Simulation summary

crystal & symmetry & method & remark & mean electron effective mass [electron masses] \\
\hline
ordered AlSi$_{0.75}$Ge$_{0.25}$P & No. 8 & DFT-HSE06 & - & 0.31 \\
Ge2Nb2O7 & C2/m & optPBE-vdW & doubtful & 1.40 \\
LaO$_6$Pb$_2$Ta & No. 148 & r2SCAN+rVV10 & - & 0.48 \\
CaPbF6 & R-3 & MGGAC & - & 0.68 \\